DFT results

[rev-vdW-DF2] adsorbed hydrogen atom on an iridium (111) surface already carrying 2.5 cyclopentadienyl ligands per square nanometer, periodic surface cell of 1.61 square nanometres: closest H(ads)–Ir(surf) contact = 1.61 Å